DFT results

formula & symmetry & theory & result \\
\hline
Ba$_2$MgAu & P3m1, no. 156 & MACE-MPA-0 (machine-learned potential) & enthalpy of formation -0.36 eV atom⁻¹ \\
Ba$_2$Mg$_2$SiGe & Pmc2$_1$, no. 26 & MACE-MPA-0 (machine-learned potential) & G$_H$ 17.76 GPa; modulus of elasticity (Hill average) 45.54 GPa; Hill-averaged Poisson ratio 0.282; longitudinal sound speed in the polycrystalline material 3.777 km s⁻¹; transverse acoustic velocity v$_T$ in polycrystalline form 2.080 km s⁻¹; Debye temperature from elastic constants 225.7 K \\